Mn2PBr (P-6m2, No. 187) / PBE / magnetization M 1.51 μB per atom
Mn2FeTe3 (R32), -0.75% biaxial strain in the (0001) plane / PBE / magnetization M 1.59 μB per atom
Cr2Si (P-3m1, No. 164), -0.8% isotropic strain within the (11-20) plane / PBE (remark: doubtful) / magnetization M 0.61 μB per atom
HfCoNiSi2 (I-4m2, No. 119), -0.75% isotropic strain within the (100) plane / PBEsol / magnetization M 0.08 μB per atom
EuTe (europium telluride) (Fm-3m, No. 225), -1% uniaxial deformation along [111] / PBEsol / magnetization M 3.48 μB per atom
VNb2TaO8 (Cmm2) / LAK / magnetization M 0.33 μB per atom
CuZnO2 (P-4m2) / PBEsol / magnetization M 0.19 μB per atom
FeNi2Zn (Pmmm) / optB88-vdW / magnetization M 0.89 μB per atom
CoPtCu2 (Pmmm) / MS2 / magnetization M 0.58 μB per atom
TiNi (nitinol) (Pm-3m, No. 221), lattice fixed to that of TiPt / PBE / magnetization M 0.00 μB per atom
AgCr3F10 (P63mc, No. 186) / r2SCAN / magnetization M 0.64 μB per atom
RbFeCl3 (P63/mmc, No. 194), -1% isotropic strain within the (0001) plane / r2SCAN / magnetization M 0.80 μB per atom